According to r2SCAN on r2SCAN+rVV10 geometries, the reaction Zr-O + H2O → Zr-OH + H-O of one molecule with one Zr-O bond in ZrSiO₄ (amorphous) (single typical site, bond length 1.99 Å, target Zr coordination: 8 O, leaving O coordination: 1 Si and 1 Zr, angle to the bond at O: 160°) (remark: not checked against measurements; a learned potential made the glass; other bonds change too; the search is unsure in glasses with a metal) has an energy of the molecular precursor state relative to the gas-phase molecule plus the empty glass of -0.74 eV.
According to PBEsol on rescaled r2SCAN geometries, an isolated [101̄0] nanowire with a diameter of 1.2 nm, made of MoP (P6̄m2, No. 187) (Mo₂₂P₂₂ per period, 44 atoms in total) (remark: functionals differ widely on its moments) has a maximum magnetic moment per atomic site of 0.33 μ_B, a min. on-site moment μ_min (negative if antiparallel to μ_max) of -0.09 μ_B and a net total of the atom-resolved magnetic moments (44-atom cell) of 0.89 μ_B.